Simulation summary

[r2SCAN with HSE06 band edges] Be1 Mg1 Se2 in No. 122, substitutional aluminum on the magnesium site (AlMg) (remark: further charges may be stable): no. of unpaired e⁻ (charge +1) = 0.00, no. of unpaired e⁻ (charge 0) = 1
[r2SCAN+rVV10 with HSE06 band edges] As4 Ga4 Hg1 Se1 in No. 160, gallium-site vacancy (VGa), site 3a at 0 0 0.19: no. of unpaired e⁻ (charge +1) = 0.00, no. of unpaired e⁻ (charge -1) = 0.00, no. of unpaired e⁻ (charge -2) = 1, no. of unpaired e⁻ (charge -3) = 0.00
[r2SCAN with HSE06 band edges] ordered Mg₀.₅Zn₀.₅O in No. 26, magnesium-site vacancy (VMg): no. of unpaired e⁻ (charge -1) = 1, no. of unpaired e⁻ (charge -2) = 0.00
[r2SCAN with HSE06 band edges] orthorhombic MgGeN2 in Pna21, Mg vacancy: no. of unpaired e⁻ (charge -1) = 1, no. of unpaired e⁻ (charge -2) = 0.00
[r2SCAN+rVV10 with HSE06 band edges] Se2 Si1 in No. 14, substitutional aluminum on the silicon site (AlSi), site 4e at 0.16 0.15 0.28 (remark: further charges may be stable): no. of unpaired e⁻ (charge 0) = 1, no. of unpaired e⁻ (charge -1) = 0.00
[r2SCAN+rVV10 with HSE06 band edges] chalcopyrite AgInTe₂, substitutional nickel on the indium site (NiIn): no. of unpaired e⁻ (charge 0) = 3, no. of unpaired e⁻ (charge -1) = 2
[r2SCAN with HSE06 band edges] In1 Mg2 N4 P1 in No. 31, substitutional iron on the magnesium site (FeMg): no. of unpaired e⁻ (charge +1) = 5, no. of unpaired e⁻ (charge 0) = 4
[r2SCAN with HSE06 band edges] C1 Ho2 N6 Si4 in No. 14, nitrogen-site vacancy (VN), site 4e at 0.26 0.53 0.78 (remark: further charges may be stable): no. of unpaired e⁻ (charge +3) = 0.00, no. of unpaired e⁻ (charge +1) = 0.00, no. of unpaired e⁻ (charge 0) = 1, no. of unpaired e⁻ (charge -1) = 0.00